First-principles data

Q: What does r2SCAN give for NbCrMnGaC2 (P-6m2)?
A: The V/N is 12 Å^3/atom.

Q: What does r2SCAN+rVV10 give for Cu3ScO3 (P-1)?
A: The V/N is 13 Å^3/atom.

Task: estimate the r2SCAN+rVV10 result for In2SnO2 (P-3).
Answer: V/N 17 Å^3/atom

Q: What does r2SCAN+rVV10 give for Al3NTe3 (P63/m)?
A: The V/N is 29 Å^3/atom.

Q: What does r2SCAN give for Mg3W5Ag2 (P4/mmm)?
A: The V/N is 17 Å^3/atom.

Q: What does r2SCAN+U+rVV10 give for NiNbF8 (C2/m)?
A: The V/N is 12 Å^3/atom.

Task: estimate the r2SCAN result for GeSiSe4 (P21/c).
Answer: V/N 32 Å^3/atom

Task: estimate the r2SCAN result for BeZr2O5 (P2_1/c).
Answer: V/N 11 Å^3/atom

Q: What does r2SCAN+rVV10 give for SnWO5 (P-1)?
A: The V/N is 12 Å^3/atom.

Q: What does r2SCAN give for In3C (P-3)?
A: The V/N is 24 Å^3/atom.

Q: What does r2SCAN+U give for CuCo3O4 (I-42m)?
A: The V/N is 12 Å^3/atom.

Task: estimate the r2SCAN result for NaCa3Mn8Si8 (P4/mmm).
Answer: V/N 18 Å^3/atom

Task: estimate the r2SCAN result for BaNb2Co2As4 (P-6m2).
Answer: V/N 20 Å^3/atom

Q: What does r2SCAN give for CaIrTe3 (Cmcm) (NM calculation)?
A: The V/N is 26 Å^3/atom.

Task: estimate the r2SCAN result for TiGe5 (C2/m).
Answer: V/N 21 Å^3/atom

Q: What does r2SCAN+rVV10 give for RhOSe (Iba2)?
A: The V/N is 14 Å^3/atom.